Calculated properties

When trigonal LaGdCu2O4 (P-3m1) is calculated with r2SCAN, the splitting between the top valence band and the next same-spin band is 0.00 eV.
We ran r²SCAN+rVV10 on monoclinic NaCd2ScCl8 (P2/m) and found that its conduction-band effective mass is 1.40 m_0.
We ran r2SCAN on monoclinic KCu3Se2 (C2/m) and found that its average volume of potassium atoms by Bader partitioning is 21.1 Å3, its average volume of copper atoms by Bader partitioning is 13.2 Å3 and its average volume of selenium atoms by Bader partitioning is 28.5 Å3.
When orthorhombic Sr2Ca3Mg (Cmmm) is calculated with r2SCAN, the formation enthalpy is 0.02 eV atom⁻¹.
When orthorhombic Pd6Au5Ga (Immm) is calculated with r2SCAN, the volume-normalised absorption cross-section of a small spherical particle in water over 400–700 nm is 20 μm²/μm³ and the volume-normalised absorption cross-section of a small spherical particle in water over 700–1350 nm is 4.5 μm²/μm³.
When 119Sn Mössbauer spectroscopy of trigonal Fr3Sn2Br9 (P-3m1) is calculated with r²SCAN+rVV10, the δ_IS (Sn, rel. to CaSnO3 or SnO2) is 2.46 mm/s, the quadrupole splitting (QS) at the Sn site is 0.27 mm/s, the EFG V_zz (Sn) is -3.21 ×10²¹ V/m² and the (V_xx − V_yy)/V_zz at the Sn site is 0.00.
When tetragonal Y5IrZn4 (P4/mmm) is calculated with r2SCAN, the C11 is 112 GPa, the C12 is 63.8 GPa, the C13 is 55.6 GPa, the C33 is 102 GPa, the C44 is 49.6 GPa and the C66 is 49.1 GPa.
We ran r²SCAN+rVV10 on trigonal TlNpSnCl6 (P-31c) and found that its magnitude of the spin contribution to the neptunium magnetic moment in the presence of SOC is 3.56 μ_B.
When triclinic C11H19NO6 (P-1) is calculated with r²SCAN+rVV10, the electron density-of-states effective mass is 14 m_0, the effective density of states in the conduction band at 300 K is 1.3e+21 cm⁻³, the energy offset of the second conduction band from the first is 0.08 eV, the valence-band hole effective mass is 6.7 m_0, the density-of-states mass m_d* for holes is 14 m_0 and the VB effective density of states at 300 K is 1.3e+21 cm⁻³.
When orthorhombic La3ZnGa (Cmcm) is calculated with r2SCAN, the La 5d orbital occupancy per atom is 2.4, the mean energy of the filled lanthanum 5d states measured from the Fermi level is -1.42 eV, the La 4f orbital occupancy per atom is 0.1, the mean energy of the filled lanthanum 4f states measured from the Fermi level is -0.84 eV, the Zn 3d orbital occupancy per atom is 9.9 and the mean energy of the filled zinc 3d states measured from the Fermi level is -7.27 eV.
When monoclinic InIrF6 (C2/m) is calculated with r²SCAN+rVV10, the F 2p orbital occupancy per atom is 5.5 and the mean energy of the filled fluorine 2p states measured from the valence band edge is -5.26 eV.
When tetragonal GdTbCu2O2Te2 (P4mm) is calculated with r2SCAN (remark: 4f levels left out), the hull distance is 37 meV atom⁻¹, the mass per unit volume is 8.06 g/cm³ and the total magnetic moment without the Tb 4f contribution is 0.00 μB per formula unit.